Calculated properties

[GGA-PBE] AgCd2CCl (Pmm2), Pmm2 order: total-energy difference E − E(ordered P4mm) = 3.769 meV/atom